{"formula": "monoclinic Ce4H(NH2)3N4", "sg": "Cm", "xc": "r2SCAN+rVV10", "energy relative to competing phases [meV per atom]": 31}
{"formula": "tetragonal CuSiBS4", "sg": "I-4", "xc": "r2SCAN+rVV10", "energy relative to competing phases [meV per atom]": 78}
{"formula": "orthorhombic intermetallic Th3Pt4Cu4", "sg": "Immm", "xc": "r2SCAN", "energy relative to competing phases [meV per atom]": 46, "electronic DOS g(E_F) [per eV per atom]": 0.51}
{"formula": "hexagonal ordered Ba0.5Ca0.5O", "sg": "P63mc", "xc": "r2SCAN", "energy relative to competing phases [meV per atom]": 183}
{"formula": "monoclinic LaAu3O6 (lanthanum gold oxide)", "sg": "C2/m", "xc": "r2SCAN+rVV10", "energy relative to competing phases [meV per atom]": 13}
{"formula": "tetragonal intermetallic Pt2NiAl", "sg": "I4/mmm", "xc": "r2SCAN", "energy relative to competing phases [meV per atom]": 25, "electronic DOS g(E_F) [per eV per atom]": 0.64}
{"formula": "tetragonal CaB2C2", "sg": "I4/mcm", "xc": "r2SCAN+rVV10", "energy relative to competing phases [meV per atom]": -80}
{"formula": "trigonal Ni3TiS5 (nickel titanium sulfide)", "sg": "P-3m1", "xc": "PBE", "energy relative to competing phases [meV per atom]": 46}